{"formula": "a-SiO2 with a surface OH coverage of 4.1 per nm²", "case": "reaction [C11H19O2]* + HfCp(NMe2)3 → NMe2* + [C11H19O2]Hf(C5H5)(NMe2)2* (HfCp(NMe2)3 = (cyclopentadienyl)tris(dimethylamido)hafnium) at a full inhibitor layer of 2,2,6,6-tetramethyl-3,5-heptanedione (enol) (bound by Hthd + OH* → C11H19O2* + H2O; 1.4 per nm²), less one molecule per cell,, simulation cell cross-section 1.45 nm²", "xc": "HSE06-D3(BJ)//r²SCAN+rVV10", "remark": "not checked against measurements; an unconfirmed saddle; one patch of a glass that a learned potential made; the slab has a lower form", "energy of the transition state with respect to the separated reactants [eV]": 2.05, "transition-state energy relative to the adsorbed state [eV]": 3.17}
{"formula": "bare TiN(100) surface", "case": "reaction [C6H5N]H* + WF6 → [C6H5N]WF5* + HF at a full inhibitor layer of aniline (bound by aniline → C6H6N* + ½ H2; 4.5 per nm²), less one molecule per cell,, simulation cell cross-section 1.78 nm²", "xc": "r²SCAN+rVV10", "remark": "not checked against measurements; the top may be a constrained point on the way into the layer", "energy of the transition state with respect to the separated reactants [eV]": -0.26}
{"formula": "amorphous Si3N4 surface with 4.3 NH2 nm⁻² and 4.3 NH nm⁻²", "case": "reaction [C4H8O]* + Mo(CO)6 → [C4H8O]Mo(CO)5* + CO at a full inhibitor layer of butanal (bound by butanal → C4H8O*; 0.9 per nm²), simulation cell cross-section 1.16 nm²", "xc": "r²SCAN+rVV10", "remark": "not checked against measurements; a higher saddle may lie on the way; from a constrained structure, not a true saddle; its edge-sharing tetrahedra may be unusually reactive; one patch of a glass that a learned potential made; the slab has a lower form", "energy of the transition state with respect to the separated reactants [eV]": 1.90, "transition-state energy relative to the adsorbed state [eV]": 2.49}
{"formula": "Mo(110) (clean surface)", "case": "reaction [C4H9O3P]H* + MoOCl4 → [C4H9O3P]MoOCl3* + HCl at a full inhibitor layer of butylphosphonic acid (bound by BuPO3H2 → PC4H10O3* + ½ H2; 5.9 per nm²), simulation cell cross-section 1.54 nm²", "xc": "optB88-vdW//r²SCAN+rVV10", "remark": "not checked against measurements; from a constrained structure, not a true saddle; its electronic state is in doubt", "energy of the transition state with respect to the separated reactants [eV]": 3.36}